Simulation summary

With DD-PBE0 on HSE06 geometries, we obtain for Ga on Mg's site next to Li on Mg's site in MgO in Fm-3m (charge -1, spin 1/2, about C2v symmetry, nucleus: Mg with 6 O at 2.07 to 2.14 Å, 4.09 Å from the atom with the most spin, mean of 2 alike) (remark: this charge is never the stable one; the isotropic part lacks core polarization) a ²⁵Mg isotropic hyperfine coupling constant of -5.87 MHz and an axial component b of the ²⁵Mg hyperfine tensor (A∥ = A_iso + 2b) of -0.29 MHz.